crystal, method, remark, migration barrier of the pair of substitutional W and a vacancy on Rh sites (along [1-10]) [eV], migration barrier of the pair of substitutional W and a vacancy on Rh sites (along [11-1]) [eV], migration barrier of the W interstitial or interstitialcy (along [1-10]) [eV], migration barrier of the W interstitial or interstitialcy (along [11-1]) [eV]
grain boundary diffusion of W along the Σ3(112)[1-10] symmetric tilt boundary of fcc Rh, r²SCAN, this method missed its lab check, 1.41, 1.46, 0.82, 0.82